{"formula": "Zn₆S₂Te₃Se", "sg": "P1, triclinic", "xc": "DFT-LDA", "remark": "doubtful: it includes the strain energy of another functional's geometry", "formation energy referenced to the Cc phases of Zn₃SSe₂ and Zn₃STe₂ [meV per atom]": 7.350}